r2SCAN meta-GGA gives CaGa₂Al₂ (P4/nmm) an unscreened Drude ħω_p of 4.46 eV, a minimum principal-axis bare plasma energy ħω_p,min of 1.86 eV, a lowest-energy plasmon of 13.58 eV, a solar absorptivity of the opaque material of 40 %, a visible light transmittance of a 10 nm film of 14 % and a spectral extent of optical hyperbolicity of 0.16 eV.